Simulation summary

With HSE06 on r²SCAN geometries, we obtain for an O atom (bonded to 2 In and 2 Zn; 1.71 Å from the defect) at an O vacancy (charge +2; the missing O was bonded to 3 In and 1 Zn; nearest metals In at 1.8 Å, Zn at 2.2 Å, In at 2.4 Å, In at 2.6 Å and Zn at 3.3 Å) in amorphous InGaZnO4 (cooled at 270 K/ps) (remark: such values missed their lab check; a learned potential made the glass; includes a lasting rearrangement of the glass) a C_Q(¹⁷O) of 3.29 MHz.